DFT results

Compound  Symmetry  Case  Method  Remark  Result
Pt5TlP  P4/mmm  neutral Tl-on-P antisite, 28-atom cell  GGA-PBEsol  -  density of states within about 0.4 eV of the Fermi energy 0.360 states/eV per atom
La5Y3Bi4As2Te2  #8  -  r²SCAN  -  average distance between La and its 6 nearest neighbours 3.204 angstrom; average distance between Y and its 6 nearest neighbours 3.171 angstrom
Tl2SnF2Cl4  C2/m  In substituting for Tl, 1 in 8  rVV10  -  theoretical widest gap in the density of states around EF 2.067 eV; theoretical HOMO-LUMO gap 2.067 eV
beta-HfMo2O8  C2/c  -  GGA-PBEsol  -  atomic volume 13 Å³/atom
SrInAlGe2 (strontium indium aluminum germanide)  #156  (11-20) facet, 4.4 Å thin film  PBEsol+D3  -  valence band maximum below the vacuum level 4.1 eV
Y2Ge5 (yttrium germanide)  #59  (100) facet, 5.8 Å thin film  r2SCAN+rVV10  doubtful  density of states within about 0.2 eV of the Fermi energy 0.611 states/eV per atom
ThRh4B4 (thorium rhodium boride)  #137  Th-site Gd, 1/4 substitution  r2SCAN+SOC  -  density of states within about 0.4 eV of the Fermi energy 0.396 states/eV per atom; net spin magnetic moment per cell 7.043 Bohr magnetons; maximum local spin moment 6.788 Bohr magnetons; highest atom-resolved orbital moment mL in absolute value 0.003 Bohr magnetons
MgRh2BiO6 (magnesium rhodium bismuth oxide)  #146  O-site F (3-fold site), 1/24 substitution  GGA-PBEsol  -  ΔE_sub -0.5 eV
Ta2Co2AlSb (tantalum cobalt aluminum antimonide)  #122  (110) facet, 6.1 Å thin film  optPBE-vdW  doubtful: it includes the strain energy of another functional's geometry  γ_surf 2.3 J/m^2
In6GaN2As5  #8  In-site Ti (site 2 of 6), 1/18 substitution  r2SCAN+rVV10  -  density of states within about 0.4 eV of the Fermi energy 0.131 states/eV per atom; near-EF spin polarization 19.16 %; net spin magnetic moment per cell 0.237 Bohr magnetons; maximum local spin moment 0.209 Bohr magnetons
LiLa2FeO6 (lithium lanthanum iron oxide)  #148  -  HLE17  not the ground state  maximum local spin moment 2.681 Bohr magnetons
Mo-Al compound Mo3Al8  #12  Al-site Au (site 4 of 4), 1/24 substitution  r2SCAN+SOC  -  ΔE_sub 1.6 eV